First-principles data

1. TaW$_{4}$Mo$_{3}$ (Cmmm): PBEsol heat of formation -0.04 eV/atom
2. ordered AlAs$_{0.5}$Sb$_{0.5}$ (P3m1): r²SCAN (remark: doubtful: it includes the strain energy of another functional's geometry) heat of formation -0.41 eV/atom
3. YSc$_{2}$AlN$_{4}$ (P1): PET-OMat-S (machine-learned potential) heat of formation -1.60 eV/atom
4. CuAsBr4 (C2/m): MACE-MPA-0+D3(BJ) (machine-learned potential) heat of formation -0.58 eV/atom
5. La$_{2}$ScAlO$_{6}$ (I4/m): BLYP (remark: doubtful: it includes the strain energy of another functional's geometry) heat of formation -3.57 eV/atom
6. CdZnPBr (R3m): rev-vdW-DF2 heat of formation -0.38 eV/atom
7. ZrTi2Mo2N5 (C2/m): PET-OMat-S (machine-learned potential) heat of formation -1.17 eV/atom
8. Mn$_{5}$Au$_{4}$Cu (Imma): PBE heat of formation 0.06 eV/atom
9. WMo$_{3}$S$_{4}$Te$_{4}$ (P3m1): rVV10 heat of formation -0.48 eV/atom
10. PdNiPt$_{2}$O$_{6}$ (Cmmm): PBE+U heat of formation -1.03 eV/atom
11. Sc$_{2}$Hf$_{2}$Al$_{3}$ (P6/mmm): PBE (remark: doubtful: it includes the strain energy of another functional's geometry) heat of formation -0.35 eV/atom
12. Ti$_{3}$Co$_{3}$GeSi$_{2}$ (P-62m): r²SCAN (remark: doubtful: it includes the strain energy of another functional's geometry) heat of formation -0.67 eV/atom
13. ordered GeS$_{0.5}$Se$_{0.5}$ (Amm2): LDA (remark: doubtful: it includes the strain energy of another functional's geometry) heat of formation -0.28 eV/atom
14. Cd₂AsBr (No. 187): LDA heat of formation -0.30 eV/atom
15. In$_{2}$Cr$_{4}$O$_{9}$ (Pbam): PBE+U heat of formation -1.96 eV/atom
16. L12 VRh$_{3}$: r²SCAN heat of formation -0.42 eV/atom